When Ta_{Zr}–Sr_{Zr} in baddeleyite (zirconia) is calculated with HSE06, the metastable transition level above valence band (0/-1) is 0.92 eV and the metastable transition level below conduction band (0/-1) is 4.28 eV. When the (001) surface of LaNiRuB2 in I-4m2 (ending in half a plane of La over B) is calculated with r²SCAN, the tensile surface stress averaged over directions is 1.4 N/m.